Au5AgGa in P4/mmm
functional: r2SCAN-L
density of states within about 0.4 eV of the Fermi energy: 0.290 states/eV per atom

monoclinic MgNb3O8 in Cm, #8, Cl atom occupying an O lattice site (ClO) (site 2 of 8), Cl doping level: 4.17%
functional: GGA-PBEsol
remark: doubtful: the cells may differ in a second way, such as a distortion that only some of them made, so their differences needn't come from the stated change
density of states within about 0.4 eV of the Fermi energy: 0.198 states/eV per atom

trigonal Ga2MgRh2Zn in P-3m1, #164, neutral Zn-on-Mg antisite (ZnMg), simulation box of 36 atoms
functional: HLE17
density of states within about 0.4 eV of the Fermi energy: 0.420 states/eV per atom

A15 Nb3Ge in Pm-3n, Sb substituting for Nb, 1 in 24
functional: r²SCAN
density of states within about 0.4 eV of the Fermi energy: 0.785 states/eV per atom

cubic AsCu3S4 in P-43m, #215, Ru atom occupying an As lattice site (RuAs), 1/4 substitution
functional: r²SCAN
density of states within about 0.4 eV of the Fermi energy: 0.379 states/eV per atom

trigonal In3La9O2 in P-3m1, #164, Ge atom occupying an In lattice site (GeIn) (site 2 of 2), 1/6 substitution
functional: GGA-PBEsol
density of states within about 0.4 eV of the Fermi energy: 1.006 states/eV per atom

hexagonal AsC2SnTa4 in P-6m2, #187, Zr atom occupying a Ta lattice site (ZrTa) (site 1 of 2), 1/16 substitution
functional: r²SCAN
density of states within about 0.4 eV of the Fermi energy: 0.378 states/eV per atom

orthorhombic MoPd6Ti in Pmm2, #25
functional: HSEsol
density of states within about 0.4 eV of the Fermi energy: 0.495 states/eV per atom